formula, symmetry, method, shear modulus μ [GPa], Young's modulus of elasticity [GPa]
YSc₂Bi₂Te, "P6₃/mmc, hexagonal", DFT-r2SCAN, 37, 92